Calculations on B2 ZrRu in Pm-3m with r²SCAN yield a λ$_{e}$-ph of 0.158 and a mean free path of electrons at 300 K of 35.29 nm.

With PBEsol, we obtain for V in Im-3m (at 8 GPa) (remark: doubtful) a λ$_{e}$-ph of 1.490. Experiment gives V (Im-3m) at ambient pressure an electron–phonon coupling constant of 0.59 (empirical value).

Calculations on Ti in P6/mmm (+2.25% shear strain between [11-20] and [0001]) with PBEsol yield a λ$_{e}$-ph of 0.478 and a mean free path of electrons at 300 K of 3.133 nm. As measured, unstrained Ti (hcp, P63/mmc) has an electron–phonon coupling constant of 0.38.

With PBEsol, we obtain for B20 PtAl in P2$_{1}$3, no. 198 (under 1.5 GPa) a λ$_{e}$-ph of 0.160 and a mean free path of electrons at 300 K of 18.23 nm.

With r²SCAN, we obtain for TiN (under 4.5 GPa) a λ$_{e}$-ph of 0.730 and a mean free path of electrons at 300 K of 3.974 nm.

With PBEsol, we obtain for 3R-CaSi2 in R-3m (-1.2% uniaxial strain along [1-100]) a λ$_{e}$-ph of 0.154 and a mean free path of electrons at 300 K of 13.66 nm.

Calculations on rock-salt ZrC in Fm$\bar{3}$m, no. 225 (under 4 GPa) with PBEsol yield a λ$_{e}$-ph of 0.166 and a mean free path of electrons at 300 K of 23.94 nm.

With r²SCAN, we obtain for Au (ε$_{biax}$ = +3% in the (110) plane, all other strains zero) a λ$_{e}$-ph of 0.328 and a mean free path of electrons at 300 K of 18.87 nm. Measurements on unstrained Au (Fm-3m) find an electron–phonon coupling constant of 0.13 (femtosecond pump-probe reflectivity).

With PBEsol, we obtain for K in Im$\bar{3}$m, no. 229 ((110)-plane biaxial strain: -2.4%) a λ$_{e}$-ph of 0.115 and a mean free path of electrons at 300 K of 41.99 nm. In the lab, unstrained K (Im-3m) shows an electron–phonon coupling constant of 0.11 (point-contact (transport-like) lambda, free-electron model, point-contact spectroscopy).

With PBEsol, we obtain for L12 ScAl3 in Pm-3m (remark: doubtful) a λ$_{e}$-ph of 0.193.

With PBEsol, we obtain for rock-salt ScAs in Fm-3m (at 8 GPa) a λ$_{e}$-ph of 0.114 and a mean free path of electrons at 300 K of 31.32 nm.

Calculations on B19 WIr with PBEsol yield a λ$_{e}$-ph of 0.434 and a mean free path of electrons at 300 K of 8.445 nm.